r²SCAN+rVV10 run on NaZnAsO4 (P63) finished: net moment = 0.00 μB per atom
r²SCAN+rVV10 run on Hg3Te2Cl2 (No. 199) finished: net moment = 0.00 μB per atom
HSE06+D3 run on Cu4ZrS4 (No. 111) finished: net moment = 0.00 μB per atom
r²SCAN+rVV10 run on B1 AgCl finished: net moment = 0.00 μB per atom
DFT (PBE) run on RbAuTe (No. 194) finished: net moment = 0.00 μB per atom
DFT (PBEsol) run on KNa2VO4 (No. 121) finished: net moment = 0.00 μB per atom
r²SCAN+rVV10 run on tetragonal Na3SbS4 (P-421c) finished: net moment = 0.00 μB per atom
r2SCAN meta-GGA run on AlB (No. 164) finished: net moment = 0.00 μB per atom
r2SCAN meta-GGA run on TiGeSb (No. 62) finished: net moment = 0.00 μB per atom
r2SCAN meta-GGA run on TmOF (No. 166) (remark: 4f moments left out) finished: net moment = 0.00 μB per atom
r2SCAN meta-GGA run on SrGa4 (No. 139) finished: net moment = 0.00 μB per atom
r²SCAN+rVV10 run on Tl3CdCl5 (No. 140) finished: net moment = 0.00 μB per atom
r2SCAN meta-GGA run on ZnGaF5 (No. 15) finished: net moment = 0.00 μB per atom
r2SCAN meta-GGA run on W3ReGeAs5 (No. 8) finished: net moment = 0.00 μB per atom
r2SCAN meta-GGA run on BaZn2S3 (Cmcm) finished: net moment = 0.00 μB per atom
r2SCAN meta-GGA run on Ac2Pt (No. 166) finished: net moment = 0.00 μB per atom
r2SCAN meta-GGA run on Mg2(CN2)Cl2 (No. 164) finished: net moment = 0.00 μB per atom
r2SCAN meta-GGA run on ScW4N6 (No. 162) finished: net moment = 0.00 μB per atom
r2SCAN meta-GGA run on PrPaO4 (No. 123) (remark: 4f moments left out) finished: net moment = 0.00 μB per atom
r2SCAN meta-GGA run on layered perovskite K2MgF4 finished: net moment = 0.00 μB per atom
r2SCAN meta-GGA run on Ca2LaPtGe2 (No. 62) finished: net moment = 0.00 μB per atom
r²SCAN+rVV10 run on α-Hg2MoO4 finished: net moment = 0.00 μB per atom
r²SCAN+rVV10 run on Na8SnO6 (No. 148) finished: net moment = 0.00 μB per atom
r2SCAN meta-GGA run on Ra3CoScO6 (No. 41) finished: net moment = 0.00 μB per atom